{"compound": "CrPdAs", "space_group": "P-62m", "method": "r²SCAN", "plasma frequency ωp [eV]": 2.49, "square root of the mean-square Fermi velocity [×10⁵ m/s]": 5.38, "ρ0 × λ [×10⁻¹⁶ Ω m²]": 46.0, "minimum unscreened plasma frequency [eV]": 2.14, "maximum plasma frequency [eV]": 3.07, "ρλ product along the best axis [×10⁻¹⁶ Ω m²]": 35.9}